- Ba₄PtCu₃ [Amm2]: r2SCAN net magnetization 0.00 μ_B/atom
- Na₄Mg₂Al₂₀O₃₃F₂ [R3̄m]: r2SCAN B0 130 GPa
- LaCuPd₂S₄ [P4₂/mmc]: r2SCAN formation enthalpy -1.05 eV/atom
- Pd11Ag24Bi [Cm]: r2SCAN atomic volume 16.7 Å³/atom
- CaAl₂O₄ [P2₁/m], Naᵢ center: r2SCAN, against HSE06's band edges donor level below the CBM 0.67 eV, deepest defect energy level (above the VBM or below the CBM, whichever is closer) 0.67 eV
- C₄H₂BN [R3m]: HSE06 calculated direct band gap 4.52 eV
- (022̄1)-oriented NaLaTi₂O₆ surface [R32]: r2SCAN E_surf 1.04 J/m2
- Na₃Ru₄O₁₂ [R3̄]: r2SCAN formation enthalpy -1.29 eV/atom
- Zr₄Ge₃Si₅ [I4̄m2]: r2SCAN formation enthalpy -0.64 eV/atom
- CaMo3S4 [P-1]: HSE06 calculated band gap 1.88 eV
- Nb₄Sn₂C₃ [P3̄m1]: r2SCAN+rVV10 formation enthalpy -0.50 eV/atom
- NaBaSnTaO6 [F-43m], ion: Cu, by: interstitial, directions: 1: HSE06 (on a learned potential's structures, which DFT didn't relax again where its forces were small, with any size correction from that potential's own relaxations, and in HSE06's lattice) (remark: here with no correction for the supercell's size) lowest barrier to long-range interstitial Cu migration with the HSE06 hybrid functional 2.86 eV
- ZnBeS₂ [Pmc2₁]: r2SCAN energy separation to the next conduction band at the CBM 0.68 eV, minimum splitting between the top two valence bands near the VBM 0.12 eV, smallest principal effective mass of holes 0.36 m_e, largest principal effective mass of holes 1.76 m_e, energy separation between the VBM and the opposite-spin valence band edge 0.00 eV, energy separation to the next band at the valence band maximum 0.19 eV
- Cu₄Al₄Si₇Se₁₈ [C2]: r2SCAN+rVV10 calculated band gap 1.31 eV
- GeRuO4 [Cmmm]: r2SCAN shear modulus G 132 GPa, Young's modulus 339 GPa
- Na₂S·5H₂O [Cmcm]: r2SCAN+rVV10 crystal density 1.66 g/cm3, energy relative to competing phases -10 meV atom⁻¹, energy of cohesion 3.52 eV/atom [observed: density = 1.58 g/cm³ (orthorhombic, 298 K)]
- Mo₂O₅(SO₄) [P1̄]: DD-r2SCANH with spin-orbit coupling difference between the lowest direct and fundamental band gaps (E_dir − Eg) in DD-r2SCANH 0.02 eV
- Pr₂SeS₂ [Pnma]: HSE06+D3 formation enthalpy -2.38 eV/atom
- Li2BaSrSb2 [P-3m1]: the study of doping limits (r2SCAN, against HSE06's band edges) depth of the n-type pinning level below the bottom of the conduction band -0.44 eV
- La₂NiAg₂ [I4/mmm]: r2SCAN shear modulus G 17 GPa, Young's modulus 46 GPa
- HoAgO₂ [R3̄m]: r2SCAN (remark: no self-trapped carrier was found) self-trapping energy EST of a hole 0.00 eV
- (111)-oriented Li₂WO₄ surface [Fd3̄m]: r2SCAN E_surf 0.64 J/m2
- Y₂Mg₂Si₂Te [R3m]: r2SCAN+rVV10 net magnetization 0.00 μ_B/atom
- BaMgPt [P4/nmm]: r2SCAN net magnetization 0.00 μ_B/atom
- CuZnRhO₃ [R3m]: HSE06 net magnetization 0.00 μ_B/atom
- CuNi₁₄CoTh₁₆N₃₂ [I4]: r2SCAN formation enthalpy -1.06 eV/atom
- Ag₃Mg₂TaO₆ [P6₃/mcm]: r2SCAN shear modulus G 40 GPa, Young's modulus 109 GPa
- Cs₃CuSi₄ [P4̄m2]: HSE06 net magnetization 0.00 μ_B/atom
- CsTh₂TeSe₂ [P3̄m1]: r2SCAN shear modulus G 16 GPa, Young's modulus 44 GPa
- (001)-oriented Ba₂C₃ surface [C2/m]: r2SCAN+rVV10 valence band maximum below the vacuum level 1.55 eV
- ZnPSe₂S [P1̄]: HSE06 calculated direct band gap 3.34 eV, crystal density 3.61 g/cm3, energy relative to competing phases 6 meV atom⁻¹
- K₂MgSnO₄ [I4̄]: HSE06 calculated band gap 4.43 eV